Computed values

Q: What does HSE06+D3 give for SrHfS3 (Pnma)?
A: The volume is 21.5 Å³/atom.